Crystal & Symmetry & Method & Remark & Result \\
\hline
TaSnSe$_{2}$ & P$\bar{6}$m2, No. 187 & GGA-PBEsol & - & resistivity times mean free path, ρλ (mean over directions) 21.41 10⁻¹⁶ Ω m²; resistivity times mean free path, ρλ (in the basal plane) 16.25 10⁻¹⁶ Ω m²; resistivity times mean free path, ρλ (along c) 58.63 10⁻¹⁶ Ω m²; Poisson's ratio (Hill average) 0.341 \\
PtCuAl2 & I-4m2 & GGA-PBEsol & - & resistivity times mean free path, ρλ (mean over directions) 14.43 10⁻¹⁶ Ω m²; resistivity times mean free path, ρλ (in the basal plane) 12.41 10⁻¹⁶ Ω m²; resistivity times mean free path, ρλ (along c) 21.42 10⁻¹⁶ Ω m²; Poisson's ratio (Hill average) 0.331; longitudinal speed of sound in a polycrystal 5.179 km/s; transverse speed of sound in a polycrystal 2.603 km/s \\
BaNiCu & P$\bar{6}$m2, No. 187 & GGA-PBEsol & - & resistivity times mean free path, ρλ (mean over directions) 16.76 10⁻¹⁶ Ω m²; resistivity times mean free path, ρλ (in the basal plane) 13.21 10⁻¹⁶ Ω m²; resistivity times mean free path, ρλ (along c) 36.20 10⁻¹⁶ Ω m²; Poisson's ratio (Hill average) 0.308; longitudinal speed of sound in a polycrystal 3.664 km/s; transverse speed of sound in a polycrystal 1.931 km/s \\
NiSb$_{2}$ & Pnnm, No. 58 & GGA-PBEsol & doubtful: two programs disagree under PBEsol & resistivity times mean free path, ρλ (mean over directions) 13.29 10⁻¹⁶ Ω m² \\
Sr$_{2}$CdCu & R3m, No. 160 & GGA-PBEsol & - & resistivity times mean free path, ρλ (mean over directions) 17.27 10⁻¹⁶ Ω m²; resistivity times mean free path, ρλ (in the basal plane) 16.07 10⁻¹⁶ Ω m²; resistivity times mean free path, ρλ (along c) 20.28 10⁻¹⁶ Ω m²; Poisson's ratio (Hill average) 0.342; longitudinal speed of sound in a polycrystal 2.726 km/s; transverse speed of sound in a polycrystal 1.337 km/s \\
Hf$_{2}$MoCu & P4/mmm, No. 123 & GGA-PBEsol & - & resistivity times mean free path, ρλ (mean over directions) 8.957 10⁻¹⁶ Ω m²; resistivity times mean free path, ρλ (in the basal plane) 8.438 10⁻¹⁶ Ω m²; resistivity times mean free path, ρλ (along c) 10.21 10⁻¹⁶ Ω m²; Poisson's ratio (Hill average) 0.329; longitudinal speed of sound in a polycrystal 4.232 km/s; transverse speed of sound in a polycrystal 2.135 km/s \\
Hf$_{2}$TaAu & P4/mmm, No. 123 & r²SCAN & doubtful & resistivity times mean free path, ρλ (mean over directions) 10.20 10⁻¹⁶ Ω m²; resistivity times mean free path, ρλ (in the basal plane) 8.683 10⁻¹⁶ Ω m² \\
Ru2AgNi & P4mm & GGA-PBEsol & - & resistivity times mean free path, ρλ (mean over directions) 6.587 10⁻¹⁶ Ω m²; resistivity times mean free path, ρλ (in the basal plane) 5.378 10⁻¹⁶ Ω m²; resistivity times mean free path, ρλ (along c) 11.96 10⁻¹⁶ Ω m²; Poisson's ratio (Hill average) 0.295; longitudinal speed of sound in a polycrystal 5.538 km/s; transverse speed of sound in a polycrystal 2.984 km/s \\
NbIr$_{2}$Cu & I4/mmm, No. 139 & GGA-PBEsol & - & resistivity times mean free path, ρλ (mean over directions) 9.000 10⁻¹⁶ Ω m²; resistivity times mean free path, ρλ (in the basal plane) 11.50 10⁻¹⁶ Ω m²; resistivity times mean free path, ρλ (along c) 6.271 10⁻¹⁶ Ω m²; Poisson's ratio (Hill average) 0.322; longitudinal speed of sound in a polycrystal 5.247 km/s; transverse speed of sound in a polycrystal 2.691 km/s \\
TiPtRu$_{2}$ & P4/mmm, No. 123 & SOGGA & - & resistivity times mean free path, ρλ (mean over directions) 5.889 10⁻¹⁶ Ω m²; resistivity times mean free path, ρλ (in the basal plane) 5.683 10⁻¹⁶ Ω m²; resistivity times mean free path, ρλ (along c) 6.349 10⁻¹⁶ Ω m²; Poisson's ratio (Hill average) 0.276; longitudinal speed of sound in a polycrystal 6.062 km/s; transverse speed of sound in a polycrystal 3.373 km/s \\
NiRh$_{5}$ & P$\bar{6}$m2, No. 187 & r²SCAN & - & resistivity times mean free path, ρλ (mean over directions) 5.134 10⁻¹⁶ Ω m²; resistivity times mean free path, ρλ (in the basal plane) 4.515 10⁻¹⁶ Ω m²; resistivity times mean free path, ρλ (along c) 7.073 10⁻¹⁶ Ω m² \\
RuRh$_{2}$Pt & I4/mmm, No. 139 & GGA-PBEsol & - & resistivity times mean free path, ρλ (mean over directions) 4.668 10⁻¹⁶ Ω m²; resistivity times mean free path, ρλ (in the basal plane) 4.169 10⁻¹⁶ Ω m²; resistivity times mean free path, ρλ (along c) 6.137 10⁻¹⁶ Ω m²; Poisson's ratio (Hill average) 0.254; longitudinal speed of sound in a polycrystal 6.046 km/s; transverse speed of sound in a polycrystal 3.474 km/s \\
cubic Laves phase HfNi$_{2}$ & - & r²SCAN & doubtful: two programs disagree under PBEsol & resistivity times mean free path, ρλ (mean over directions) 15.46 10⁻¹⁶ Ω m² \\
ZrTiZn & I4mm, No. 107 & GGA-PBEsol & - & resistivity times mean free path, ρλ (mean over directions) 9.923 10⁻¹⁶ Ω m²; resistivity times mean free path, ρλ (in the basal plane) 8.882 10⁻¹⁶ Ω m²; resistivity times mean free path, ρλ (along c) 12.96 10⁻¹⁶ Ω m²; Poisson's ratio (Hill average) 0.339; longitudinal speed of sound in a polycrystal 5.104 km/s; transverse speed of sound in a polycrystal 2.519 km/s \\
Sr$_{2}$NiGe & R3m, No. 160 & GGA-PBEsol & - & resistivity times mean free path, ρλ (mean over directions) 26.65 10⁻¹⁶ Ω m²; resistivity times mean free path, ρλ (in the basal plane) 19.60 10⁻¹⁶ Ω m²; resistivity times mean free path, ρλ (along c) 95.13 10⁻¹⁶ Ω m²; Poisson's ratio (Hill average) 0.315 \\
HfIr$_{2}$Zn & P4/mmm, No. 123 & GGA-PBEsol & - & resistivity times mean free path, ρλ (mean over directions) 24.18 10⁻¹⁶ Ω m²; resistivity times mean free path, ρλ (in the basal plane) 27.77 10⁻¹⁶ Ω m²; resistivity times mean free path, ρλ (along c) 19.21 10⁻¹⁶ Ω m²; Poisson's ratio (Hill average) 0.327; longitudinal speed of sound in a polycrystal 4.532 km/s; transverse speed of sound in a polycrystal 2.297 km/s \\
Nb$_{2}$AlMo & P4/mmm, No. 123 & GGA-PBEsol & - & resistivity times mean free path, ρλ (mean over directions) 10.82 10⁻¹⁶ Ω m²; resistivity times mean free path, ρλ (in the basal plane) 9.684 10⁻¹⁶ Ω m²; resistivity times mean free path, ρλ (along c) 14.14 10⁻¹⁶ Ω m²; Poisson's ratio (Hill average) 0.334; longitudinal speed of sound in a polycrystal 5.934 km/s; transverse speed of sound in a polycrystal 2.963 km/s \\
PtCu$_{2}$In & P4/mmm, No. 123 & GGA-PBEsol & - & resistivity times mean free path, ρλ (mean over directions) 9.362 10⁻¹⁶ Ω m²; resistivity times mean free path, ρλ (in the basal plane) 8.900 10⁻¹⁶ Ω m²; resistivity times mean free path, ρλ (along c) 10.45 10⁻¹⁶ Ω m²; Poisson's ratio (Hill average) 0.355; longitudinal speed of sound in a polycrystal 4.323 km/s; transverse speed of sound in a polycrystal 2.047 km/s \\
InNi2Ga & P4/mmm & vdW-DF2 & - & resistivity times mean free path, ρλ (mean over directions) 9.082 10⁻¹⁶ Ω m²; resistivity times mean free path, ρλ (in the basal plane) 8.250 10⁻¹⁶ Ω m²; resistivity times mean free path, ρλ (along c) 11.38 10⁻¹⁶ Ω m²; Poisson's ratio (Hill average) 0.380; longitudinal speed of sound in a polycrystal 3.784 km/s; transverse speed of sound in a polycrystal 1.664 km/s \\
HfMoGe$_{2}$ & R$\bar{3}$m, No. 166 & GGA-PBEsol & - & resistivity times mean free path, ρλ (mean over directions) 18.64 10⁻¹⁶ Ω m²; resistivity times mean free path, ρλ (in the basal plane) 15.55 10⁻¹⁶ Ω m²; resistivity times mean free path, ρλ (along c) 30.99 10⁻¹⁶ Ω m²; Poisson's ratio (Hill average) 0.352; longitudinal speed of sound in a polycrystal 4.663 km/s; transverse speed of sound in a polycrystal 2.229 km/s \\
Sc$_{2}$IrAg & P4/mmm, No. 123 & GGA-PBEsol & - & resistivity times mean free path, ρλ (mean over directions) 12.03 10⁻¹⁶ Ω m²; resistivity times mean free path, ρλ (in the basal plane) 14.00 10⁻¹⁶ Ω m²; resistivity times mean free path, ρλ (along c) 9.381 10⁻¹⁶ Ω m²; Poisson's ratio (Hill average) 0.356; longitudinal speed of sound in a polycrystal 4.301 km/s; transverse speed of sound in a polycrystal 2.034 km/s \\
MgScZnSn & F$\bar{4}$3m, No. 216 & GGA-PBEsol & - & resistivity times mean free path, ρλ (mean over directions) 9.291 10⁻¹⁶ Ω m² \\
TaRh$_{2}$Ni & P4/mmm, No. 123 & GGA-PBEsol & - & resistivity times mean free path, ρλ (mean over directions) 9.882 10⁻¹⁶ Ω m²; resistivity times mean free path, ρλ (in the basal plane) 9.281 10⁻¹⁶ Ω m²; resistivity times mean free path, ρλ (along c) 11.35 10⁻¹⁶ Ω m²; Poisson's ratio (Hill average) 0.287; longitudinal speed of sound in a polycrystal 5.778 km/s; transverse speed of sound in a polycrystal 3.159 km/s \\
TiIrCo$_{2}$ & P4/mmm, No. 123 & GGA-PBEsol & - & resistivity times mean free path, ρλ (mean over directions) 6.765 10⁻¹⁶ Ω m²; resistivity times mean free path, ρλ (in the basal plane) 7.871 10⁻¹⁶ Ω m²; resistivity times mean free path, ρλ (along c) 5.280 10⁻¹⁶ Ω m²; Poisson's ratio (Hill average) 0.274; longitudinal speed of sound in a polycrystal 6.105 km/s; transverse speed of sound in a polycrystal 3.409 km/s \\